First-principles data

compound  method  remark  forward activation barrier from the adsorbed reactant [eV]  energy of the activated complex relative to the reactant in the gas phase [eV]
the reaction cyclo[CH2CH2CH2CH2CH2]* → cyclo[CH2CH2CH2CH2CH]* + H* on Si-terminated CoSi2(111)  optB88-vdW//rev-vdW-DF2  the same calculation in rev-vdW-DF2 missed its lab check  1.19  0.70